Simulation summary

According to DFT (LDA), polar orthorhombic (Pca21) Hf0.5Zr0.5O2 with Al on 6.25% of the cation sites and Ta on 6.25% of the cation sites ((001) film, equibiaxial strain -2%, one SQS realization, cell contents Hf14Zr14Al2Ta2O64) (remark: not checked against measurements) has a lattice constant a of 5.089 Å, a lattice constant b of 4.859 Å and a lattice constant c of 5.061 Å.
According to r2SCAN+rVV10, the etch step CF3I(g) → CF3 (on 1 O and 1 Zr) + I (on 2 Zr) (CF3I breaking its C-I bond) on bare m-ZrO2(-111) (1.33 nm² slab model) (remark: charges from the smooth valence density) has a Bader charge of the reacting Zr atom at the transition state of 2.62 e, a Bader charge of the reacting O atom at the transition state of -1.10 e, a Bader charge of the reacting C atom at the transition state of 1.98 e and a Bader charge of the reacting I atom at the transition state of -0.26 e.
According to optB88-vdW//r2SCAN+rVV10, HfCl4 adsorbed on a full inhibitor layer of C6H6 (bound by C6H6 → C6H5* + ½ H2; 2.7 per nm²) on clean tungsten (110) surface (slab cell with a surface area of 1.48 nm²) (remark: not checked against measurements) has a molecular adsorption energy (negative if bound) of -0.68 eV.
According to r2SCAN + a Boltzmann size-effect model, SnCu3 [No. 194] (single-crystalline, (10-11) top surface, in-plane current with I ⟂ [-12-10], specularity parameter p = 0 at all surfaces) (remark: not checked against measurements; its bulk resistivity comes from a calculation that missed its lab check) has a thin-film resistivity at 295 K (5 nm thick) of 18.8 μΩ cm, a thin-film resistivity at 295 K (10 nm thick) of 13.0 μΩ cm and a thin-film resistivity at 295 K (20 nm thick) of 9.93 μΩ cm.
According to HSE06 ΔSCF on r2SCAN+rVV10 geometries, a C atom (in C2H4O2; bonded to 3 H and C) of reacted acetic acid (inserted into a surface Si-Si bond) on Si(100)-(2×1) with one NH2 and one H coadsorbed on each dimer in a non-alternating arrangement along the row (adsorption density 0.85 nm⁻²) (remark: not checked against measurements; other products may be lower) has a core-level C 1s binding-energy shift (relative to C bonded to 3 H and C in gaseous AcOH) of -2.28 eV.
According to RPBE//rev-vdW-DF2, the reaction CoCp2* → Co(cyclo[CCHCHCHCH])(Cp)* + H* on Co(0001) (remark: this method puts whole depositions too far uphill) has a reaction energy (each species adsorbed separately) of -0.49 eV.
According to r2SCAN + Landauer transport, the D022 Al3Nb(112) / 4 atomic planes of hcp Ru(0001) / D022 Al3Nb(112) junction (listed from the bottom up, matched at 3:13:3 surface cells, strained by up to 2.7%, each crystal's close-packed rows turned from the last one's by 19° then 19°, the two leads aligned) (remark: this method missed its lab check on sharp joins of pure metals; an idealized interface; sensitive to the cell, as the crystal has few channels) has a specific resistance of 10.1 fΩ m², a mean electron reflection probability of 49.5 % and a Landauer conductance per area of 0.04908 ×10¹⁵ S/m².
According to rev-vdW-DF2 with spin-orbit coupling, the ML SnS2/ML Ga2Se3 vdW heterostructure (Ga2Se3 in the polar α-In2Se3 phase) ((1×1) on (1×1), polar sheet strained to be commensurate, its out-of-plane polarisation away from the SnS2 stacked on its six-fold coordinated side) (remark: not checked against measurements) has a valence band maximum relative to the vacuum above (at 0.24 of the way from Γ to M) of -5.964 eV, a share of the valence band maximum on layer 1 from the bottom of 100 %, a share of the valence band maximum on layer 2 from the bottom of 0.00 %, a conduction band minimum relative to the vacuum above (at M) of -5.445 eV, a share of the conduction band minimum on layer 1 from the bottom of 9 % and a share of the conduction band minimum on layer 2 from the bottom of 91 %.
At the DFT-HSE06 level, the N vacancy neighboring the Al vacancy in aluminum nitride (charge +1, spin 1/2, about C1 symmetry, nucleus: N with 3 Al at 1.79 to 1.82 Å, 3.4 Å from the atom with the most spin) shows an isotropic ¹⁴N hyperfine coupling a of 4.35 MHz, an axial ¹⁴N hyperfine coupling b (A∥ = a + 2b) of 2.56 MHz, a net spin on the atom (in its Voronoi cell) of 0.048 electrons, a net s spin on the atom (in its PAW sphere) of 0.002 electrons and a net p spin on the atom (in its PAW sphere) of 0.034 electrons.
According to r2SCAN+rVV10, the etch step (*CH2)SiF2(CH3) + HF(g) → *CH3 + SiF3(CH3)(g) (HF breaking the last Si-C back bond) on α-cristobalite SiO2(101) with 4.9 single silanols per nm² (1.63 nm² cell) has a highest occupied level of the slab (before the step, relative to vacuum) of -8.06 eV, a lowest unoccupied level of the slab (before the step, relative to vacuum) of -1.51 eV, a change in the cell's outward dipole (at the transition state, from the surface before the step) of -0.23 e Å and a Hirshfeld charge of the reacting C atom (at the transition state) of -0.21 e.
According to HISS, the N vacancy neighboring a Si antisite on the N site in β-silicon nitride (first N site 3-coordinate by Si, mean 1.73 Å, second N site 3-coordinate by Si, mean 1.74 Å, spin-only moments 0 μB (charge 0) and 1 μB (charge -1), charge -1 in a higher-lying local minimum) (remark: one charge is never the lowest (negative U)) has a mass-weighted displacement ΔQ between the charge states (0/-1) of 1.63 amu^½ Å and a largest displacement of an atom between the charge states (0/-1) of 0.18 Å.
According to DFT-HSE06, the O vacancy neighboring the O vacancy in magnesium oxide (charge +1, spin 1/2, about D2h symmetry, nucleus: Mg with 4 O at 2.05 to 2.11 Å, 3.03 Å from the atom with the most spin, mean of 2 alike) has a quadrupole coupling eQVzz/h of ²⁵Mg of 4.54 MHz, a field-gradient asymmetry η of 0.24, a net spin on the atom (in its Voronoi cell) of 0.054 electrons, a net s spin on the atom (in its PAW sphere) of -0.007 electrons, a net p spin on the atom (in its PAW sphere) of 0.002 electrons and a net d spin on the atom (in its PAW sphere) of 0.003 electrons.